DFT results

compound; symmetry; case; method; remark; result
Ga-Zn-O in the amorphous phase (Ga:Zn at. ratio 1:5); -; Zn atom (bonded to 5 O at 1.91 to 2.27 Å), quenched sample no. 5, free of defects; HSE06 on r2SCAN geometries; "such values missed their lab check; a learned potential made the glass"; ⁶⁷Zn quadrupole coupling constant (C_Q) -28.9 MHz
ordered Hf₀.₅Zr₀.₅O₂; Pc, #7; tungsten replacing hafnium next to the oxygen self-interstitial, polar orthorhombic phase, Hf and Zr in alternate (001) planes, charge -2, spin 1, about C1 symmetry, nucleus: W with 7 O at 1.98 to 2.28 Å, part of the defect and with the most spin; HSE06; "transition-metal guests' couplings missed their lab check; much of the isotropic part may be the PAW potential's error; the PAW potential made test molecules' isotropic parts too large; the orbital term is left out, and may be large; the isotropic part lacks core polarization; in a test radical the isotropic part was over 25% off the all-electron value"; tungsten-183 isotropic HFCC -151 MHz
amorphous SiO2 with 4.1 OH per nm²; -; "surface O atom (bonded to H and Si, and to Nb of the adsorbate; level with the adsorbate-free surface's top heavy atom) beside the adsorbed product of the step O-H* + O-NbF4* → (O)2NbF3* + HF (earlier: NbF5 monomer binds at O-H and loses F as HF), coverage 0.69 per nm²"; r2SCAN on r2SCAN+rVV10 geometries; "one small patch, and a learned potential made the glass; the surface is metastable, as it has a lower form; the product may have lower forms"; "ground-state Bader charge of O -1.42 e; Bader charge on core-ionised O, counting the hole's positive charge -0.98 e"
β-Si3N4(0001) with 6.0 F and 6.0 NH per nm²; -; "band of the antisymmetric Si-N stretch of NH bonded to two Si (mixed with the bend of NH bonded to two Si; Si-F stretch of F bonded to Si; 9 modes per cell), slab model with a cell area of 1.5 nm²"; PBEsol; such values missed their lab check in r2SCAN+rVV10; harmonic freq. (intensity-weighted avg.) 940 1/cm
cubic Y2O3; Ia-3; Ge on Y's site next to interstitial H, charge -1, spin 1/2, on the Y site with 6 O at a mean 2.28 Å, about C1 symmetry, nucleus: O with 1 Ge at 1.93 Å and 3 Y at 2.24 to 2.41 Å, 1.93 Å from the atom with the most spin; r2SCAN on HSE06 geometries; this charge is never the stable one; "oxygen-17 quadrupole coupling constant (QCC) -2.70 MHz; net spin within the atom's Voronoi cell 0.057 electrons"
an O vacancy with added N near the interface of amorphous Al2O3 on amorphous InGaZnO4; -; 0.7 Å into the amorphous InGaZnO4 from interface 2; TASK; "one site in one model; a metastable level in HSE06; the passivant doesn't stay bonded at the defect; includes a wider rearrangement of the stack; an unsure charge correction; its depth differs with its charge; the same calculation in HSE06 missed its lab check"; ε(+5/+4) − E_VBM, a-InGaZnO₄ 1.45 eV
nickel disilicide (NiSi₂); Fm3̄m, #225; C1 fluorite lattice, fully relaxed shear along [110] on the (001) plane; r2SCAN; "past the peak, where the crystal may have given way; past the first instability in r2SCAN"; volumetric strain at a shear strain of 40.2% 9.3 %
amorphous indium gallium zinc oxide with an atomic ratio of In:Ga:Zn = 1:4:1; -; Ga atom (bonded to 4 O at 1.82 to 1.88 Å) (the 2nd highest in coupling of 3 such), quenched sample no. 3, free of defects; r2SCAN; "such values missed their lab check; a learned potential made the glass"; "⁷¹Ga quadrupolar coupling constant C_Q 19.9 MHz; quadrupolar asymmetry 0.17"